Calculated properties

We ran PBE+D3(BJ) on Ba2SnPbO6 in #123 ((100) in-plane biaxial strain of -2%) (remark: doubtful) and found that its density of states within about 0.2 eV of the Fermi level is 0.021 states/eV per atom.
We ran DFT-PBEsol on ZrMoCN in #156 (+3% [0001] uniaxial strain, lateral dimensions fixed) and found that its density of states within about 0.2 eV of the Fermi level is 0.669 states/eV per atom, its mean Fermi velocity is 3.257 10⁵ m/s, its energy relative to the unstrained cell is 16.02 meV/atom and its uniaxial stress, positive in tension is 15.17 GPa.
We ran r2SCAN+rVV10 on MnFePtPd in #99 (remark: not the ground state) and found that its density of states within about 0.2 eV of the Fermi level is 0.551 states/eV per atom, its mean Fermi velocity is 5.283 10⁵ m/s, its spin polarisation near the Fermi level is -48.08 % and its largest spin moment on one atom is 3.974 μB.
We ran DFT-PBE on ReSSe in #187 and found that its density of states within about 0.2 eV of the Fermi level is 0.823 states/eV per atom.
We ran DFT (LDA) on CoAuC2 in Amm2 and found that its density of states within about 0.2 eV of the Fermi level is 1.050 states/eV per atom, its mean Fermi velocity is 2.457 10⁵ m/s, its spin polarisation near the Fermi level is -68.31 % and its largest spin moment on one atom is 1.511 μB.
We ran DFT-PBEsol on PdPt3Ge2Si2 in #6 and found that its density of states within about 0.2 eV of the Fermi level is 0.255 states/eV per atom.
When ReSeTe in #187 is calculated with PBE+D3(BJ), the density of states within about 0.2 eV of the Fermi level is 0.855 states/eV per atom, the spin polarisation near the Fermi level is 13.38 % and the largest spin moment on one atom is 0.535 μB.
We ran DFT-PBEsol on RuCuAl4 in P4/mmm (+2% biaxial strain in the (001) plane, other dimensions held) and found that its density of states within about 0.2 eV of the Fermi level is 0.354 states/eV per atom, its energy relative to the unstrained cell is 9.528 meV/atom and its mean in-plane stress, positive in tension is 4.497 GPa.
We ran DFT-r2SCAN on La2Pd3IrSi4 in #99 (cell parameters taken from La2Pd3IrGe4) and found that its density of states within about 0.2 eV of the Fermi level is 0.516 states/eV per atom.
We ran rev-vdW-DF2 on ordered Sn0.5Ge0.5Se2 in #164 (uniaxial strain ∥ [0001]: +2.4%) and found that its density of states within about 0.2 eV of the Fermi level is 0.311 states/eV per atom, its energy relative to the unstrained cell is 0.744 meV/atom and its uniaxial stress, positive in tension is 0.391 GPa.
We ran DFT (LDA) on InGaNAs in #160 (4 GPa) and found that its density of states within about 0.2 eV of the Fermi level is 0.106 states/eV per atom.
We ran DFT-PBE on Pd3AgCu2Sn2 in #6 (ε_biax = +1.6% in the (001) plane, all other strains zero) and found that its density of states within about 0.2 eV of the Fermi level is 0.397 states/eV per atom, its energy relative to the unstrained cell is 5.925 meV/atom and its mean in-plane stress, positive in tension is 3.576 GPa.
We ran DFT-r2SCAN on MnFePdNi in #99 and found that its density of states within about 0.2 eV of the Fermi level is 0.610 states/eV per atom, its mean Fermi velocity is 3.959 10⁵ m/s, its spin polarisation near the Fermi level is -57.99 % and its largest spin moment on one atom is 3.898 μB.
When LaTl3 in Pm-3m (on the lattice of LaIn3) is calculated with SCAN, the density of states within about 0.2 eV of the Fermi level is 0.488 states/eV per atom.
We ran DFT-PBE on Mn2AlSb in #4 (cell parameters taken from Mn2AlAs) and found that its density of states within about 0.2 eV of the Fermi level is 0.776 states/eV per atom, its spin polarisation near the Fermi level is -6.16 % and its largest spin moment on one atom is 1.859 μB.
When Pb2Zr2P3Cl3 in P-6m2 (on the lattice of Pb2Ti2P3Cl3) is calculated with DFT-PBE, the density of states within about 0.2 eV of the Fermi level is 0.380 states/eV per atom.
We ran LAK on Ag3Au3Pb2 in #160 and found that its density of states within about 0.2 eV of the Fermi level is 0.262 states/eV per atom.
We ran rSCAN on B1 CdTe (ε_biax = -4.5% in the (001) plane, all other strains zero) and found that its density of states within about 0.2 eV of the Fermi level is 0.308 states/eV per atom, its mean Fermi velocity is 5.807 10⁵ m/s, its energy relative to the unstrained cell is 52.75 meV/atom and its mean in-plane stress, positive in tension is -7.642 GPa.
When HfFeH2 in #65 is calculated with DFT-PBE (remark: doubtful), the density of states within about 0.2 eV of the Fermi level is 0.549 states/eV per atom.
When HfCoGa in P-62m (-3% biaxial strain in the (10-10) plane) is calculated with DFT (LDA), the density of states within about 0.2 eV of the Fermi level is 0.687 states/eV per atom.
When ordered Sn0.125Ge0.875 in #160 ((0001) in-plane biaxial strain of +3%) is calculated with DFT-PBEsol, the density of states within about 0.2 eV of the Fermi level is 0.068 states/eV per atom, the energy relative to the unstrained cell is 17.51 meV/atom and the mean in-plane stress, positive in tension is 3.799 GPa.
When CoNi3Al4 in Im-3m is calculated with DFT-r2SCAN, the density of states within about 0.2 eV of the Fermi level is 0.350 states/eV per atom, the spin polarisation near the Fermi level is -15.75 % and the largest spin moment on one atom is 1.196 μB.
We ran PW91 on ordered InAs0.2Sb0.8 in #123 (remark: doubtful) and found that its density of states within about 0.2 eV of the Fermi level is 0.501 states/eV per atom.
When ThSi2 in #225 is calculated with LDA (VWN), the density of states within about 0.2 eV of the Fermi level is 0.782 states/eV per atom.
When Zn2AsI in P3m1 is calculated with DFT-r2SCAN, the density of states within about 0.2 eV of the Fermi level is 0.103 states/eV per atom.
We ran DFT-r2SCAN on Ag5CuSn2 in #6 (uniaxial strain ∥ [001]: -3.6%) and found that its density of states within about 0.2 eV of the Fermi level is 0.257 states/eV per atom, its energy relative to the unstrained cell is 6.790 meV/atom and its uniaxial stress, positive in tension is -3.621 GPa.
When D023 TiAl3 in #139 is calculated with DFT-r2SCAN, the density of states within about 0.2 eV of the Fermi level is 0.316 states/eV per atom.
We ran DFT-PBEsol on B1 ZrC (5 GPa) and found that its density of states within about 0.2 eV of the Fermi level is 0.152 states/eV per atom, its mean Fermi velocity is 5.602 10⁵ m/s, its Drude plasma energy (mean over directions) is 3.239 eV and its resistivity times mean free path, ρλ (mean over directions) is 30.36 10⁻¹⁶ Ω m².
When ordered Ga0.75Al0.25As0.25Sb0.75 in #156 is calculated with DFT (LDA), the density of states within about 0.2 eV of the Fermi level is 0.043 states/eV per atom.
We ran AM05 on ordered Hf0.6Zr0.4N in #12 (uniaxial strain ∥ [100]: -3%) and found that its density of states within about 0.2 eV of the Fermi level is 0.307 states/eV per atom.
We ran DFT-PBE on CoRh4Al5 in #83 (5 GPa) and found that its density of states within about 0.2 eV of the Fermi level is 0.286 states/eV per atom.
We ran DFT-PBE on ordered In0.25Ga0.75P0.75Sb0.25 in #25 (+2.4% [100] uniaxial strain, lateral dimensions fixed) and found that its density of states within about 0.2 eV of the Fermi level is 0.014 states/eV per atom, its energy relative to the unstrained cell is 4.550 meV/atom and its uniaxial stress, positive in tension is 2.572 GPa.